When SiH$_{3}$SiHSiH$_{3}$* → SiH$_{3}$SiH* + SiH$_{3}$* on Si-terminated Mo$_{5}$Si$_{3}$(110) is calculated with r2SCAN+rVV10//rev-vdW-DF2 (remark: the same calculation in rev-vdW-DF2 missed its lab check), the activation barrier from the adsorbed reactant is 0.38 eV.

When CH3C(CH3)NCCH3 adsorbed on Al-terminated Ni2Al3(10-11) is calculated with RPBE//rev-vdW-DF2 (remark: the same calculation in rev-vdW-DF2 missed its lab check), the formation energy (against CH4(g), NH3(g) and H2(g)) is 5.36 eV.